Computed values

Formula	Symmetry	Case	Functional	Remark	Result
Rh3NiZn4	P4/mmm	Ga substituting for Zn (14-fold site), 25% Ga	HISS	-	density of electronic states g(E) within roughly 0.4 eV on either side of the Fermi level 0.248 states/eV per atom
RuPt2NiAl4	I4/mmm	Co substituting for Ni, 1 in 4	DFT-r2SCAN	-	density of electronic states g(E) within roughly 0.4 eV on either side of the Fermi level 0.325 states/eV per atom
NbPtB	Cmcm	neutral O in an interstitial position, simulation box of 30 atoms	HSEsol	-	density of electronic states g(E) within roughly 0.4 eV on either side of the Fermi level 0.279 states/eV per atom
TaWS2Se2	R3m	neutral vacant W site, simulation box of 24 atoms	BEEF-vdW	-	density of electronic states g(E) within roughly 0.4 eV on either side of the Fermi level 0.630 states/eV per atom
CuGe	P63/mmc	neutral Cu on the Ge site, simulation box of 32 atoms	HSEsol	-	density of electronic states g(E) within roughly 0.4 eV on either side of the Fermi level 0.266 states/eV per atom
Sc5CoZn4	P4/mmm	Zn-site Hg (8-fold site), sublattice concentration 1/16	DFT-r2SCAN	-	density of electronic states g(E) within roughly 0.4 eV on either side of the Fermi level 0.660 states/eV per atom; spin polarisation near the Fermi level 4.21 %
Ca2Pd3Bi	R-3m	-	DFT-PBEsol	-	density of electronic states g(E) within roughly 0.4 eV on either side of the Fermi level 0.455 states/eV per atom; G_Hill 33.57 GPa; VRH Young's modulus 89.35 GPa; elastic stiffness coefficient c11 140.4 GPa; elastic stiffness coefficient c12 51.59 GPa; elastic stiffness coefficient c13 64.85 GPa
La2RhZn3	Pmm2	Rh-site Pd, sublattice concentration 1/4	DFT-r2SCAN	-	density of electronic states g(E) within roughly 0.4 eV on either side of the Fermi level 0.715 states/eV per atom
Ba3Sr2Al5Sn	P-6m2	Al-site Hg (4-fold site), sublattice concentration 1/20	r2SCAN+SOC	-	density of electronic states g(E) within roughly 0.4 eV on either side of the Fermi level 0.400 states/eV per atom
La5GeSe4	I4/m	neutral Se interstitial, 30-atom cell	DFT-PBEsol	-	density of electronic states g(E) within roughly 0.4 eV on either side of the Fermi level 0.455 states/eV per atom
PtSbTe	P213	-	DFT-r2SCAN	-	density of electronic states g(E) within roughly 0.4 eV on either side of the Fermi level 0.448 states/eV per atom
CaCd2	P63/mmc	Ca-site Na, sublattice concentration 1/12	DFT-HSE06	-	density of electronic states g(E) within roughly 0.4 eV on either side of the Fermi level 0.381 states/eV per atom
hcp Li	-	-	WC	-	density of electronic states g(E) within roughly 0.4 eV on either side of the Fermi level 0.480 states/eV per atom
Ir5Rh4Co	P4/mmm	-	DFT-PBEsol	-	density of electronic states g(E) within roughly 0.4 eV on either side of the Fermi level 1.188 states/eV per atom; spin polarisation near the Fermi level -2.54 %; highest spin moment of any atom 1.199 μ_B
LaRhAl11	P-1	neutral vacant Al site (next to 9 Al, 2 La and 1 Rh), simulation box of 26 atoms	MS1	-	density of electronic states g(E) within roughly 0.4 eV on either side of the Fermi level 0.394 states/eV per atom
La2YGaN	P4/mmm	neutral vacant N site, simulation box of 30 atoms	DFT (LDA)	-	density of electronic states g(E) within roughly 0.4 eV on either side of the Fermi level 0.652 states/eV per atom
Ru2Si	Pnma	Ru-site Pd (site 2 of 2), sublattice concentration 1/16	DFT (LDA)	-	density of electronic states g(E) within roughly 0.4 eV on either side of the Fermi level 0.781 states/eV per atom
Pd7Cu	Fm-3m	neutral vacant Pd site (next to 2 Cu and 10 Pd), simulation box of 32 atoms	TM	doubtful	density of electronic states g(E) within roughly 0.4 eV on either side of the Fermi level 1.397 states/eV per atom
Ca4IrRh2PtSi4	Pm	-	DFT-PBEsol	-	density of electronic states g(E) within roughly 0.4 eV on either side of the Fermi level 0.489 states/eV per atom; mixing enthalpy with respect to P21/m Ca2PtRhSi2 and P21/m Ca2IrRhSi2 -1.917 meV per atom
Zr2CoNi	P21/m	Al substituting for Co, 12.5% Al	EV93	-	density of electronic states g(E) within roughly 0.4 eV on either side of the Fermi level 0.812 states/eV per atom
WFe4Zn	F-43m	Fe-site Mn, sublattice concentration 1/16	vdW-DF	-	density of electronic states g(E) within roughly 0.4 eV on either side of the Fermi level 0.862 states/eV per atom; spin polarisation near the Fermi level -2.80 %; net μ_spin per cell 24.6 μ_B; highest spin moment of any atom 1.789 μ_B
La4Ag2O	I4/mmm	neutral H interstitial, 35-atom cell	DFT-r2SCAN	-	density of electronic states g(E) within roughly 0.4 eV on either side of the Fermi level 0.794 states/eV per atom
Sc3MoN4	P2/c	N-site B (next to 1 Mo and 5 Sc), sublattice concentration 1/16	DFT-r2SCAN	-	density of electronic states g(E) within roughly 0.4 eV on either side of the Fermi level 0.209 states/eV per atom
Ba8Bi5Te	I-4	-	SG4	-	density of electronic states g(E) within roughly 0.4 eV on either side of the Fermi level 0.711 states/eV per atom